Compound	Space group	Case	Functional	Remark	Result
Zr2TaSe6	C2/m	nanosheet, 1L	DFT-LDA	-	density of states N(E) averaged over approximately EF ± 0.2 eV 0.364 states/eV per atom
(010) Y2RhSn surface	P21/m	3.9 Å thick	r2SCAN+SOC	-	density of states N(E) averaged over approximately EF ± 0.2 eV 0.793 states/eV per atom
PdGeSe3	C2/m	-	rev-vdW-DF2	-	lowest photon energy hν with α ≥ 10 μm⁻¹ 1.433 eV; R at 589 nm 45.08 %; RI at 589 nm 4.056; optical constant k at λ = 589 nm 1.994; RI at 193 nm 1.683; optical constant k at λ = 193 nm 1.890
Sc3Cu2Zn3	P-62m	Ga_Zn defect, substituted fraction x = 1/9	DFT (r2SCAN)	-	ΔE_sub -0.60 eV
(001) TaPt surface	Pmma	19.9 Å thick	MVS	-	workfunction 3.89 eV
Ag3Cu2	P4/nmm	-	AM05	-	calculated energy gap 0.00 eV
YPd3Au4	I4/mmm	-	DFT (PBEsol)	-	incompressibility 157 GPa
Sr2NiO3Cl	-	film, in (100) orientation,, ~8 Å thick, outermost Ni replaced by Mn	DFT (r2SCAN)	-	maximum local spin moment 3.171 μB
Pd2Ge	I4/mmm	(101) surface, 13.3 Å film	DFT (r2SCAN)	-	mean nearest-neighbor separation 2.480 Å; film thickness (nucleus to nucleus) 11.25 Å; shortest interatomic distance d_min 2.422 Å
AsS2	C2	nanosheet, N = 2 layers	mTASK	doubtful: the cells may differ in a second way, such as a distortion that only some of them made, so their differences needn't come from the stated change	E_vac − E_VBM 5.83 eV
InGaAlAsSb2	P1	-	DFT (PBEsol)	-	median photon energy of the optical transitions 3.065 eV; excess enthalpy over a mechanical mixture of Cm Ga2AlAsSb2 and Cm In2AlAsSb2 -4.802 meV atom⁻¹
Al7P2As3Sb2	R3m	neutral Al_As defect (site 1 of 3), vs. pure elements, 56 atoms/cell	optB86b-vdW	doubtful: it includes the strain energy of another functional's geometry	E_f 3.18 eV